{"compound": "sulvanite-type Cu3NbS4", "space_group": "P-43m", "system": "temperature: 300, bands: hse06, carriers: electrons, doping: 19", "method": "strained cells' stresses (r²SCAN)", "input longitudinal modulus for the AMSET calculation [GPa]": 80}
{"compound": "rock-salt CaO", "space_group": "#225", "system": "temperature: 300, bands: hse06, carriers: holes, doping: 19", "method": "strained cells' stresses (r²SCAN)", "input longitudinal modulus for the AMSET calculation [GPa]": 226}
{"compound": "Ba2ZnS3", "space_group": "Pnma", "system": "temperature: 300, bands: hse06, carriers: holes, doping: 19", "method": "strained cells' stresses (r²SCAN)", "input longitudinal modulus for the AMSET calculation [GPa]": 83}
{"compound": "Mg2SnO4", "space_group": "#91", "system": "temperature: 300, bands: hse06, carriers: electrons, doping: 19", "method": "strained cells' stresses (r²SCAN)", "input longitudinal modulus for the AMSET calculation [GPa]": 247}
{"compound": "LiCoSeS", "space_group": "#156", "system": "temperature: 300, bands: hse06, carriers: holes, doping: 19", "method": "strained cells' stresses (r²SCAN)", "input longitudinal modulus for the AMSET calculation [GPa]": 132}